{"compound": "CdMgZn3S2Te3", "space_group": "Cm", "method": "HSE06", "remark": "doubtful: it includes the strain energy of another functional's geometry", "energy relative to the composition-weighted average of CdZn4S2Te3 and CdMg4S2Te3 in their Cm forms [meV/atom]": -25.87}